When the surface reaction CH3NC(ads) + O(ads) → CH2NC(ads) + OH(ads) on Mo(111) is calculated with r²SCAN+rVV10//rev-vdW-DF2 (remark: the same calculation in rev-vdW-DF2 missed its lab check), the activation energy relative to the separately adsorbed reactants is 1.25 eV.
We ran DFT-r2SCAN on S solute at the (10-11)[1-210] symmetrical tilt grain boundary in hcp Ru (substituting on the most compressed Ru site, one solute atom per 0.66 nm²) (remark: this method missed its lab check) and found that its ΔE_seg (bulk Ru substitutional reference, negative = exothermic segregation) is -1.06 eV.
When the molybdenum–ruthenium neutral-atom pair in isolation (lowest electronic state found, relative to the separate atoms) is calculated with scalar-relativistic Hartree-Fock (remark: not checked against measurements), the E_int at R = 1.3 Å is 41.32 eV, the E_int at R = 1.4 Å is 24.99 eV, the E_int at R = 1.5 Å is 15.38 eV, the E_int at R = 1.6 Å is 9.947 eV, the E_int at R = 1.8 Å is 5.375 eV and the E_int at R = 2 Å is 3.244 eV.
When the reaction Br2* → 2 Br* on Mo/Si-terminated tetragonal MoSi2(110) is calculated with RPBE//rev-vdW-DF2 (remark: no saddle, as the path falls straight to the products; a reactant or product has no intact minimum), the barrier along the proposed path, relative to the gas-phase reactant is -2.52 eV.
We ran DFT (LDA) on polar orthorhombic (Pca21) HfO2 with N on 1.56% of the anion sites and F on 1.56% of the anion sites (stress-free, Hf32O62NF cell) (remark: not checked against measurements) and found that its lattice parameter a is 5.183 Å, its b-axis lattice constant is 4.981 Å and its cell parameter c is 5.006 Å.
When the gas-phase ion-pair formation e⁻ + ZrCl2(OtBu) → ZrCl2⁻ + OtBu⁺ (rearranged) + e⁻ is calculated with PBE0-D3(BJ)//ωB97X-D3(BJ) (remark: not checked against measurements), the Eth (thermochemical, 0 K) is 9.89 eV.
When O vacancy with 2 added H atoms near the amorphous HfO2/amorphous In2O3 interface (6.5 Å into the amorphous In2O3 from interface 1) is calculated with DFT-HSE06 (remark: one site in one model; shallow levels aren't counted; the passivant doesn't stay bonded at the defect; a nearby site is lower; a lower state of another sort isn't counted; includes a wider rearrangement of the stack), the only stable charge state within the gap of amorphous In2O3 is 4 e.
When a Si vacancy near the interface of SiO2 on Si0.75Ge0.25(001) strained to Si (0.6 Å into the Si0.75Ge0.25 from interface 2, at a site bonded to 2 O + 2 Si) is calculated with DFT-HSE06 (remark: one site in one model; this method missed its lab check), the a_iso (29Si, atom with the most spin, q = -1) is -195.5 MHz.
When the band of the O-H stretch of weakly hydrogen-bonded OH bonded to Si (the lower in wavenumber of 2 such; one mode per cell) at the reacting site before the step O-H* + O-MoCl4* → (O)2MoCl3* + HCl (earlier: MoCl5 binds at O-H and loses Cl as HCl) on a-SiO2 surface at a coverage of 4.1 OH/nm² (1.5 nm² cell) is calculated with r²SCAN+rVV10 (remark: such values missed their lab check in r2SCAN+rVV10; one small patch, and a learned potential made the glass; rough for a hydrogen-bonded group), the anharmonic vibrational frequency in the Morse approximation is 3362 cm-1.
When Sn replacing Ga neighboring a Ga vacancy defect in IGZO (P2/m, No. 10) (Ga and Zn ordered in rows, charge -1, spin 1/2, about C1 symmetry, nucleus: Ga with 5 O at 1.85 to 2.21 Å, 1.88 Å from the atom with the most spin) is calculated with r²SCAN on HSE06 geometries (remark: this charge is never the stable one), the ⁶⁹Ga quadrupole coupling constant is -12.6 MHz and the spin density integrated over the atom's Voronoi cell is -0.009 electrons.
When ZrO2:Sn (Pca2₁, Sn on 3.12% of cation sites) (stress-free, one quasi-random Zr31SnO64 cell, single domain, axis 1 the long one and 3 along the polarization as counted from fluorite) is calculated with r²SCAN+rVV10, the clamped-ion e33 is 0.65 C m⁻², the internal-relaxation part of the piezoelectric stress coefficient e33 is -2.48 C m⁻² and the elastic constant C33 without internal-strain relaxation is 423 GPa.
When the wet-etch step in which aqueous HF2⁻ breaks the Ge-Si bond of Ge(OSiH3)3-SiH3 (cluster model for SiGe with native oxide on top) (3 further explicit waters, etchant at 1 mol/L, associative path) is calculated with r²SCAN-D4/SMD//B3LYP-D4 (remark: this method missed its lab check), the Gibbs free energy change from the separated reactants to the product complex at 25 °C is -28.5 kJ mol⁻¹.
We ran r²SCAN on r²SCAN+rVV10 geometries on the reaction Si-O + NH3 → Si-NH2 + H-O of one molecule with one Si-O bond in organosilicate glass (SiCOH) with two methyl groups to three Si (modelled as Si27C18O45H54) (at one 1.64 Å bond picked for a low transition state, with the attacked Si bonded to 3 O and 1 C, and the leaving O to 2 Si at an angle of 130° to the bond) (remark: the same calculation in r2SCAN+rVV10 missed its lab check on reaction energies; the glass is a bond-switching model) and found that its energy of reaction from the separated gas molecule and glass, negative when energetically favored is 0.38 eV.
We ran r²SCAN + dilute-defect thermodynamics with r²SCAN vibrations on interstitial La in LaSi2 (I41/amd) (in an open site, not as a dumbbell, lowest such form found) (remark: not checked against measurements) and found that its lg cd at thermal equilibrium, 400 °C, stoichiometric material, cd per lattice site is -55.4, its log10 ceq (per lattice site) at 400 °C, La-rich by 0.2 at.% is -48.2 and its log10 ceq (per lattice site) at 400 °C, Si-rich by 0.2 at.% is -58.9.
We ran r²SCAN + harmonic transition-state theory on an O vacancy near the interface of orthorhombic Hf0.5Zr0.5O2(100) on amorphous Al2O3 (0.0 Å into the amorphous Al2O3 from interface 1, total charge +1, reaction: H in the O vacancy → the vacancy + H on a nearby anion) (remark: one path at one site in one model; only H's modes are counted; no tunnelling; not checked against measurements) and found that its KIE (kH/kD) of the forward reaction at 125 °C is 1.9 and its KIE (kH/kD) of the forward reaction at 400 °C is 1.6.
We ran LC-ωPBE-D3(BJ)/SMD//B3LYP-D4 on the reaction of the OH⁻ ion with Ge(SiH3)3-H (a cluster model of SiGe) in water that breaks the Ge-H bond (3 further explicit waters, etchant at 1 mol/L, direct path with no adduct) (remark: this method missed its lab check; the change with temperature is unreliable; ωB97M-V's barriers for Ge and SiGe are far above those from measured etch rates) and found that its lg(k/s⁻¹) per bond from Eyring theory at 80 °C and c(etchant) = 1 mol/L is -7.7.